Simulation summary

Compound & Space group & Functional & Result \\
\hline
HfTiMo2N4 & C2/m & PET-OMat-S (machine-learned potential) & G$_{VRH}$ 152.7 GPa; E$_{VRH}$ 386.9 GPa; Poisson's ratio from the Hill-averaged bulk and shear moduli 0.266; longitudinal acoustic velocity (polycrystalline average) 7.168 km s⁻¹; polycrystalline shear wave velocity 4.045 km s⁻¹; Θ$_D$ (elastic) 610.9 K \\
Cs2AgCuO4 & Amm2 & SevenNet-0 (machine-learned potential) & G$_{VRH}$ 10.55 GPa; E$_{VRH}$ 28.14 GPa; Poisson's ratio from the Hill-averaged bulk and shear moduli 0.334; longitudinal acoustic velocity (polycrystalline average) 3.138 km s⁻¹; polycrystalline shear wave velocity 1.568 km s⁻¹; Θ$_D$ (elastic) 180.9 K \\
ordered YSc$_4$Al$_{0.5}$Ga$_{0.5}$N$_6$ & Cm & PET-OMat-S+D3(BJ) (machine-learned potential) & G$_{VRH}$ 130.1 GPa; E$_{VRH}$ 320.4 GPa; ω$_{max}$(Γ) of the simulation cell 655.8 1/cm; alloy formation enthalpy from the P3m1 parent compounds YSc$_4$GaN$_6$ and YSc$_4$AlN$_6$ -0.229 meV/atom; Poisson's ratio from the Hill-averaged bulk and shear moduli 0.232; longitudinal acoustic velocity (polycrystalline average) 8.720 km s⁻¹ \\
HfMoZr$_4$N$_6$ & Pm & MACE-MPA-0 (machine-learned potential) & G$_{VRH}$ 113.8 GPa; E$_{VRH}$ 297.2 GPa; ω$_{max}$(Γ) of the simulation cell 485.6 1/cm; Poisson's ratio from the Hill-averaged bulk and shear moduli 0.305; longitudinal acoustic velocity (polycrystalline average) 6.943 km s⁻¹; polycrystalline shear wave velocity 3.675 km s⁻¹ \\
VFeMo6B8 & Cm & PET-OMat-S (machine-learned potential) & G$_{VRH}$ 148.7 GPa; E$_{VRH}$ 380.2 GPa; ω$_{max}$(Γ) of the simulation cell 749.4 1/cm; alloy formation enthalpy from the Pm parent compounds VMo$_3$B$_4$ and FeMo$_3$B$_4$ 6.784 meV/atom; Poisson's ratio from the Hill-averaged bulk and shear moduli 0.278; longitudinal acoustic velocity (polycrystalline average) 7.790 km s⁻¹ \\
Hf$_5$ZrCO$_2$ & Cm & SevenNet-0 (machine-learned potential) & G$_{VRH}$ 40.92 GPa; E$_{VRH}$ 113.4 GPa; ω$_{max}$(Γ) of the simulation cell 506.3 1/cm; alloy formation enthalpy from the P$\bar{3}$1m parent compounds Zr$_6$CO$_2$ and Hf$_6$CO$_2$ -10.77 meV/atom; Poisson's ratio from the Hill-averaged bulk and shear moduli 0.386; longitudinal acoustic velocity (polycrystalline average) 4.282 km s⁻¹ \\
Ca2SCl2 & R-3m & HSE06+D3(BJ) & G$_{VRH}$ 16.90 GPa; E$_{VRH}$ 42.62 GPa; elastic tensor component C$_{11}$ 75.28 GPa; elastic tensor component C$_{12}$ 19.55 GPa; elastic tensor component C$_{13}$ 15.39 GPa; elastic tensor component C$_{33}$ 34.97 GPa \\
FeNi$_6$ & Immm & EAM (force field) & G$_{VRH}$ 76.65 GPa; E$_{VRH}$ 199.7 GPa; Poisson's ratio from the Hill-averaged bulk and shear moduli 0.303; longitudinal acoustic velocity (polycrystalline average) 5.549 km s⁻¹; polycrystalline shear wave velocity 2.951 km s⁻¹; Θ$_D$ (elastic) 441.4 K \\